First-principles data

formula, symmetry, method, result
LiLaZr2N4, "Cmcm, no. 63", r²SCAN, hole mass (along c) 0.48 m_e; hole mass (along a) 2.3 m_e; hole mass (along b) 5.4 m_e
YRuGa2, "Pnma, no. 62", r²SCAN, interband ε2 (0.5 eV) 47; interband ε2 (0.75 eV) 32; interband ε2 (1 eV) 25; interband ε2 (1.25 eV) 19; interband ε2 (1.5 eV) 21; interband ε2 (2 eV) 21